Computed values

formula & space group & functional & result \\
\hline
MgZrPt$_{2}$ & Fm$\bar{3}$m & r2SCAN & closest Mg–Pt contact distance 2.82 Å; closest Zr–Pt contact distance 2.82 Å \\
LiGa$_{3}$I$_{4}$ & I4/mmm & r2SCAN+rVV10 & Ga 4s PDOS per atom integrated over occupied states 1.9; DOS-weighted average of E − E$_{VBM}$ over occupied Ga 4s states -4.37 eV; Ga 4p PDOS per atom integrated over occupied states 1.1; I 5p PDOS per atom integrated over occupied states 5.2; DOS-weighted average of E − E$_{VBM}$ over occupied I 5p states -3.22 eV \\
CaYAuSn & F-43m & r2SCAN & V/N 25.4 Å³/atom \\
TiMo$_{2}$Se$_{2}$S$_{4}$ & P3m1 & r2SCAN+rVV10 & interband transition threshold 0.41 eV; absorptance averaged over the solar spectrum in the opaque limit 64 %; VLT (10 nm film) 41 %; hyperbolic bandwidth 0.00 eV; average imaginary part of the interband relative permittivity (800–2500 nm) 6.2 \\
Ca$_{2}$Rh & I4/mmm & r2SCAN+rVV10 & ratio of absorption cross-section to particle volume for a small sphere suspended in water at wavelengths of 400 to 700 nm 42 μm²/μm³; ratio of absorption cross-section to particle volume for a small sphere suspended in water at wavelengths of 700 to 1350 nm 8.3 μm²/μm³ \\
TbGa3 & Pm-3m & r2SCAN & G 42.6 GPa; tensile modulus 107 GPa; Poisson ratio 0.26; crystallographic density D$_{x}$ 7.99 g/cm3; bulk modulus (K) 74.3 GPa; universal anisotropy index (5G_V/G$_{R}$ + K$_{V}$/K$_{R}$ − 6) 0.00 \\
Ti$_{2}$Co$_{2}$Ga & Immm & r2SCAN & first-neighbor distance r(Co–Co) 2.30 Å; closest Ti–Co contact distance 2.40 Å; closest Co–Ga contact distance 2.42 Å \\
K$_{7}$O$_{2}$I$_{2}$Br & I4/mmm & r2SCAN+rVV10 & abs(C$_{Q}$) for I 15.0 MHz; highest-frequency I NQR line 4.50 MHz; EFG V$_{zz}$ (Br) -1.45 ×10²¹ V/m²; η$_{Q}$(Br) 0.00; abs(C$_{Q}$) for Br 10.8 MHz; highest-frequency Br NQR line 5.40 MHz \\
LiAsTe$_{2}$ & Cc & r2SCAN+rVV10 & formation enthalpy -0.42 eV per atom \\
TaPdCu4 & F-43m & r2SCAN & V/N 12.8 Å³/atom \\
KTlAgBr$_{6}$ & C2 & r2SCAN+rVV10 & m$_{h}$* (∥ b) 2.6 m_0; hole effective mass at 3 degrees from the crystallographic c direction 12 m_0; effective hole mass along a direction tilted 3° from the normal to the b–c plane 26 m_0 \\
Pt2ZnIn & I4/mmm & r2SCAN & ρλ along the worst axis 16.3 ×10⁻¹⁶ Ω m² \\
Cu2HgSnTe2Se2 & Fmm2 & r2SCAN+rVV10 & band center ε_4p − E$_{F}$ of occupied Se states -3.70 eV \\
CuZn$_{3}$ & Cmcm & r2SCAN & lightness in the CIE L*a*b* color space 81; color coordinate a* -6; b* (CIELAB color) -9; C* (CIELAB color) 11 \\
CsLiUSe$_{3}$ & Cmcm & HSE06 & computed VBM–CBM gap 2.56 eV \\
Sc5WRu6 & Cmmm & r2SCAN & DOS at E$_{F}$ with SOC 0.43 per eV per atom; E$_{coh}$ with spin-orbit coupling 5.91 eV per atom \\